## C [Fd-3m, no. 227]
DFT-r2SCAN results
heat of formation: 0.11 eV/atom
experiment: formation enthalpy = 1.895 kJ/mol, or 0.01964 eV/atom (diamond, 298 K, relative to graphite)

## Cu3Au-type PdCu3
DFT-PBE results
heat of formation: -0.10 eV/atom

## Ca2La2Ni6H [Cm, no. 8], NM calculation
DFT-r2SCAN results
heat of formation: -0.22 eV/atom

## β-Li2SnO3
DFT-r2SCAN results
heat of formation: -2.06 eV/atom

## Ac2Th5Ni12 [P6/mmm, no. 191]
r²SCAN+rVV10 results
heat of formation: -0.32 eV/atom

## Tm2TeS2 [Immm, no. 71]
r²SCAN+rVV10 results
heat of formation: -2.15 eV/atom

## TlSbF8 [P2_1, no. 4]
r²SCAN+rVV10 results
heat of formation: -2.27 eV/atom

## TlAlO2 [Ima2]
DFT-HSE06 results
heat of formation: -2.16 eV/atom